DFT results

Within r²SCAN+U, Cs2MnP2O7 [Pnma] is found to have an rms vibrational amplitude of P in the a direction at 298 K of 0.118 Å, an rms vibrational amplitude of P in the b direction at 298 K of 0.097 Å, a root mean square atomic displacement (P, ∥ c, 298 K) of 0.122 Å, an rms vibrational amplitude of O in the a direction at 298 K of 0.142 Å, an rms vibrational amplitude of O in the b direction at 298 K of 0.152 Å and a root mean square atomic displacement (O, ∥ c, 298 K) of 0.167 Å.

Within r²SCAN+SOC, MgP$_{2}$ [P4$_{3}$2$_{1}$2, tetragonal] is found to have an intrinsic Seebeck coefficient at 900 K of -466 μV/K.